| formula | case | theory | remark | ionisation energy (polarization's positive face) [eV] | ionisation energy (polarization's negative face) [eV] | electron affinity (polarization's positive face) [eV] | electron affinity (polarization's negative face) [eV] | calculated band gap (counting any surface states) [eV] |
|---|---|---|---|---|---|---|---|---|
| a free-standing (101) film of 8 cation layers cut from polar orthorhombic (Pca21) Hf0.5Zr0.5O2 | polar axis c, Hf and Zr in alternate planes, at -3% biaxial strain, bare | one-shot HSE06 on r2SCAN+rVV10 orbitals and geometries | not checked against measurements; it may have no barrier to the lower form; only metastable; the k-mesh can miss a band edge | 5.11 | 7.61 | 1.29 | 3.78 | 3.82 |